Simulation summary

Crystal	Symmetry	Method	Result
Bi2ScAlO6	P4/mmm	SevenNet-l3i5 (machine-learned potential)	lowest q = 0 optical phonon frequency ν_opt (minus sign if imaginary) -218.7 1/cm
Al2Co2Ti	No. 139	LAK	total magnetic moment per atom 0.69 Bohr magnetons per atom